| Compound | Space group | System | Theory | Distance of the deepest charge transition level from the closer band edge [eV] | Donor level below the CBM [eV] | EA − EV [eV] |
|---|---|---|---|---|---|---|
| Cs3CaSn2Br9 | P-3c1 | interstitial H | r²SCAN+rVV10, against HSE06's band edges | 0.78 | 1.98 | 0.78 |